[r2SCAN] La5ON4 (Immm, orthorhombic): mean atoms-in-molecules (AIM) basin volume for La = 20.2 Å^3, mean atoms-in-molecules (AIM) basin volume for O = 14.9 Å^3, mean atoms-in-molecules (AIM) basin volume for N = 16.8 Å^3